crystal & symmetry & case & method & remark & result \\
\hline
Hg4Zn3Te7 & Cm & Cu substituting for Hg (site 4 of 4), 1 in 12 & HSE06 hybrid DFT & - & theoretical maximum gap around the Fermi energy 0.523 eV; theoretical energy gap between occupied and unoccupied states 0.000 eV \\
OsKOCl4 & #2 & - & rev-vdW-DF2 & doubtful: it relaxed to a cell whose proportions differ from the given one's by over 8% & electronic DOS in a window of about ±0.4 eV centered on the Fermi energy 0.582 states/eV per atom; spin polarization ratio near the Fermi energy -20.28 %; maximum spin magnetic moment on a single atom 0.536 μ_B \\
Sc2MnPt9 & P4/mmm & neutral Mn-on-Sc antisite, 24-atom cell & HSE06 hybrid DFT & - & total spin moment ms of the cell 16.15 μ_B; maximum spin magnetic moment on a single atom 4.386 μ_B \\
CuZr4Se4S4 & #216 & (001) facet, thickness t = 15.6 Å & DFT (PBEsol) & - & surface energy 0.49 J/m² \\
barite-type TlO4Cl & - & (001) facet, thickness t = 11.2 Å & HSEsol+SOC & - & EA 2.62 eV \\
Cs2PbCl6 (caesium hexachloroplumbate(IV)) & #164 & (10-10) facet, thickness t = 6.3 Å & HSE06 hybrid DFT & - & theoretical energy gap 2.97 eV \\
MoWV2Te8 & #156 & - & HSE06 hybrid DFT & - & theoretical maximum gap around the Fermi energy 0.256 eV; theoretical energy gap between occupied and unoccupied states 0.256 eV; maximum spin magnetic moment on a single atom 1.412 μ_B \\
Zn6Cu5Pd & #65 & neutral Cu monovacancy (site 2 of 3), calculated in a cell of 36 atoms & r2SCAN meta-GGA & - & electronic DOS in a window of about ±0.4 eV centered on the Fermi energy 0.282 states/eV per atom \\
Mg3Bi2 (trimagnesium dibismuthide) & #167 & (0001) facet, thickness t = 8.6 Å & MS-PBEl & doubtful: it includes the strain energy of another functional's geometry & surface energy 0.38 J/m² \\
RuSc7N8 & #123 & pair in the far arrangement & TASK & - & electronic DOS in a window of about ±0.4 eV centered on the Fermi energy 0.163 states/eV per atom; spin polarization ratio near the Fermi energy -58.87 %; total spin moment ms of the cell 2.002 μ_B; maximum spin magnetic moment on a single atom 0.756 μ_B \\
Co6TiZr2P6 & #69 & - & DFT (PBEsol) & doubtful: it relaxed to a cell whose proportions differ from the given one's by over 8% & magnetization M 0.19 μB/atom \\
Al3InAs2Sb2 & #115 & neutral Al monovacancy (next to 2 As and 2 Sb), 32-atom host supercell, chemical potentials taken from the elemental phases & r2SCAN meta-GGA & - & E_f 3.41 eV \\
PtSi & I4/mcm & (101) surface, 8.0 Å film & r2SCAN meta-GGA & - & average nearest-neighbor distance 2.365 Å; distance between the top and bottom atomic planes of the slab 7.205 Å; shortest interatomic distance 2.324 Å \\
Sn2NbTe2S2Se2 & #8 & - & r2SCAN meta-GGA & - & theoretical energy gap 0.00 eV \\
Mg2La3Au3Sn & Amm2 & (010) surface, 19.6 Å film & r2SCAN+SOC & doubtful: it includes the strain energy of another functional's geometry & surface energy 1.18 J/m² \\
AuRb3I2 & #139 & neutral Rb monovacancy (next to 4 Au and 2 I), calculated in a cell of 30 atoms & PBEsol+D3(BJ) & - & total spin moment ms of the cell 1 μ_B; maximum spin magnetic moment on a single atom 0.199 μ_B \\